r²SCAN+rVV10 with HSE06 band edges predicts that the AcCl3(10-10) (P6_3/m)/WSe2(0001) (P6_3/mmc) heterojunction has a barrier height for holes going from the film to the substrate of -3.52 eV and a barrier height for electrons going from the substrate to the film of 1.34 eV.
G0W0@r²SCAN predicts that Zn3Al2S6 (C2) has a calculated E_g (G0W0) of 4.31 eV.
r²SCAN with HSE06 band edges gives a Ru3Co gate on ZrO2 (remark: a learned potential made the glass; doubtful) a Schottky barrier to the valence band of 3.43 eV.
r²SCAN+rVV10 with HSE06 band edges gives P63/mmc NbSe2(0001) on P63/mmc MoTe2(0001) (remark: this method failed a lab check: a barrier's change between two metals on one substrate) a Schottky barrier to the conduction band of 0.987 eV and a Schottky barrier to the valence band of 0.222 eV.
r²SCAN+rVV10 predicts that MnGa(001) (P4/mmm)/NaMgAs(001) (P4/nmm) (remark: this method failed a lab check: work of separation) has a W_sep of 0.556 J m-2.
r²SCAN+rVV10 with HSE06 band edges gives the SrN2O6(110) (Pa-3)/CuGaSe2(110) (I-42d) heterojunction a barrier height for holes going from the film to the substrate of -4.19 eV and a barrier height for electrons going from the substrate to the film of 0.230 eV.
r²SCAN+rVV10 gives Au(110) (Fm-3m)/ZnSe2(110) (Pa-3), lattice match 4 (remark: this method failed a lab check: work of separation) a W_sep of 1.17 J m-2.
r²SCAN+rVV10 predicts that PdGa(110) (P2_13)/Ga2AsP(100) (P-4m2) [zincblende (110)] has a shortest nearest-neighbor distance across the interface of 2.30 Å and an interface dipole Δ of -0.302 eV.